Computed values

Task: estimate the PBE+D3(BJ) result for Pb substituting for Ga in a sheet of InGaTe2 (1 in 9) (remark: doubtful).
Answer: net magnetic moment of the simulation cell (spin only) 0.489 Bohr magnetons and maximum site-projected spin moment 0.036 Bohr magnetons

Task: estimate the r2SCAN result for a 2D sheet of Bi₄TeS₅ (remark: doubtful: it includes the strain energy of another functional's geometry).
Answer: alloy formation energy referenced to the corresponding Bi₂Te₃ and Bi₂S₃ sheets 53.78 meV atom⁻¹

Q: What does PBE give for monoclinic Pt₅Ni₃Ge₂Si₆ [Pm]?
A: The length of lattice vector a is 8.099 Å, the b lattice parameter is 3.574 Å and the c lattice constant is 8.125 Å.

Task: estimate the PW91 result for a neutral cobalt vacancy (VCo) in B2 CoFe (32-site supercell) (remark: doubtful).
Answer: density of states within about 0.4 eV of the Fermi energy 0.747 states/eV per atom and spin polarization near EF -59.89 %

Task: estimate the LDA result for monoclinic K₄SnSiO₆ [P2₁/m].
Answer: formation enthalpy -2.2 eV/atom

Task: estimate the r2SCAN result for the monoclinic HfMoN₂O₂(110) surface [C2/m] (7.5 Å slab) (remark: doubtful: the cells may differ in a second way, such as a distortion that only some of them made, so their differences needn't come from the stated change).
Answer: surface energy 0.4 J m-2

Task: estimate the PBEsol result for PdNiGe [P4/nmm].
Answer: density of states within about 0.4 eV of the Fermi energy 0.209 states/eV per atom

Task: estimate the PBE result for Zn substituting for Ni in PtNiCu6 [P4/mmm] (1 in 4).
Answer: length of lattice vector a 3.678 Å, c lattice constant 7.296 Å, average distance from the dopant site to its 12 nearest neighbors 2.585 Å and change in average atomic volume 0.816 %

Q: What does revPBE give for the (110) face of orthorhombic SrCO₃ (strontium carbonate) [Pnma] (11.2 Å slab) (remark: doubtful: it includes the strain energy of another functional's geometry)?
A: The surface energy is 0.5 J m-2.

Q: What does PET-OMAD-S (machine-learned potential) give for Mg4Cd4S4Te3Se [Imm2]?
A: The bulk modulus K is 47 GPa.

Q: What does PBEsol give for Ta2VN3 [P-62m]?
A: The bulk modulus K is 333 GPa.

Task: estimate the HSE03 result for the (11-20) face of rhombohedral titanium aluminum oxide (TiAlO₃) [R3c] (9.9 Å slab).
Answer: total magnetic moment per atom 0.2 Bohr magnetons per atom

Task: estimate the LAK result for silicon at the germanium position (SiGe) in trigonal lanthanum aluminum germanide (LaAl₂Ge₂) [P-3m1] (site fraction 1/12) (remark: doubtful: it includes the strain energy of another functional's geometry).
Answer: substitutional energy 0.1 eV

Q: What does MACE-MPA-0 (machine-learned potential) give for Zn2SO [P4/mmm]?
A: The formation enthalpy is -0.8 eV/atom.

Q: What does r2SCAN give for a neutral titanium vacancy (VTi) in ilmenite nickel titanate [R-3] (40-site supercell) (remark: not the ground state)?
A: The net magnetic moment of the simulation cell (spin only) is 12 Bohr magnetons and the maximum site-projected spin moment is 1.607 Bohr magnetons.

Q: What does PBE+D3 give for neutral interstitial tin (Snᵢ) in monoclinic tin germanide (SnGe) [P2₁/m] (24-site supercell)?
A: The density of states within about 0.4 eV of the Fermi energy is 0.252 states/eV per atom.